Computed values

When LuScPtB3C3Bi [R3, #146] is calculated with DFT (r2SCAN), the volumetric mass density is 7.83 g/cm³, the E_hull (compound itself excluded from the hull) is 125 meV per atom and the E_coh is 6.26 eV atom⁻¹.
We ran DFT (r2SCAN) on YWB4 [Cmmm, #65] and found that its volumetric mass density is 8.24 g/cm³, its E_hull (compound itself excluded from the hull) is 7 meV per atom, its E_coh is 6.77 eV atom⁻¹ and its DOS(EF) is 0.05 per eV per atom.
We ran DFT (r2SCAN) on BeB2CN4 [I-42m, #121] and found that its volumetric mass density is 3.43 g/cm³, its E_hull (compound itself excluded from the hull) is 98 meV per atom and its E_coh is 6.26 eV atom⁻¹.
We ran DFT (PBEsol) on Co3BeSi4 [P4/mmm] and found that its volumetric mass density is 5.48 g/cm³, its E_hull (compound itself excluded from the hull) is 89 meV per atom and its DOS(EF) is 0.54 per eV per atom.
When B4O3N2 [P1, #1] is calculated with r²SCAN+rVV10, the volumetric mass density is 2.39 g/cm³, the E_hull (compound itself excluded from the hull) is 45 meV per atom and the E_coh is 6.83 eV atom⁻¹.
When FeCo6Ni3 [P4/mmm, #123] is calculated with DFT (r2SCAN), the volumetric mass density is 9.00 g/cm³, the E_hull (compound itself excluded from the hull) is 65 meV per atom, the E_coh is 4.70 eV atom⁻¹ and the DOS(EF) is 0.78 per eV per atom.
When LiLuMg2Cd4Te8 [P3m1, #156] is calculated with DFT (r2SCAN), the volumetric mass density is 5.19 g/cm³, the E_hull (compound itself excluded from the hull) is 37 meV per atom and the E_coh is 2.86 eV atom⁻¹.
We ran HSE06+D3 on Cs3PtGa2Sb3 [P-62m, #189] and found that its volumetric mass density is 5.93 g/cm³ and its E_hull (compound itself excluded from the hull) is 181 meV per atom.
We ran DFT (r2SCAN) on Cu2Ta4O11 [C2/c, #15] and found that its volumetric mass density is 8.16 g/cm³, its E_hull (compound itself excluded from the hull) is 33 meV per atom and its E_coh is 6.77 eV atom⁻¹.
When HfVSi [P4/nmm, #129] is calculated with DFT (r2SCAN), the volumetric mass density is 9.00 g/cm³, the E_hull (compound itself excluded from the hull) is -85 meV per atom, the E_coh is 6.02 eV atom⁻¹ and the DOS(EF) is 0.39 per eV per atom.
When YTh2N3 [P-3m1] is calculated with DFT (r2SCAN), the volumetric mass density is 10.01 g/cm³, the E_coh is 6.84 eV atom⁻¹ and the DOS(EF) is 0.332 per eV per atom.
We ran DFT (r2SCAN) on Fe3Al4Ti9N16 [P3m1, #156] and found that its volumetric mass density is 4.85 g/cm³, its E_hull (compound itself excluded from the hull) is 43 meV per atom, its E_coh is 6.10 eV atom⁻¹ and its DOS(EF) is 0.27 per eV per atom.
We ran r²SCAN+rVV10 on KNaPd3PtSe6 [P3m1] and found that its volumetric mass density is 6.11 g/cm³, its E_hull (compound itself excluded from the hull) is 15 meV per atom and its E_coh is 3.78 eV atom⁻¹.
We ran r²SCAN+rVV10 on Cd3SiAs3 [P2/c] and found that its volumetric mass density is 5.61 g/cm³, its E_hull (compound itself excluded from the hull) is 48 meV per atom, its E_coh is 2.68 eV atom⁻¹ and its DOS(EF) is 0.03 per eV per atom.
We ran DFT (r2SCAN) on Zn2SnGeP4 [I-4, #82] and found that its volumetric mass density is 4.36 g/cm³, its E_hull (compound itself excluded from the hull) is 7 meV per atom and its E_coh is 3.23 eV atom⁻¹.
When Cs6TlGaSb4 [P21/m] is calculated with DFT (r2SCAN), the volumetric mass density is 4.25 g/cm³, the E_hull (compound itself excluded from the hull) is 27 meV per atom and the E_coh is 2.13 eV atom⁻¹.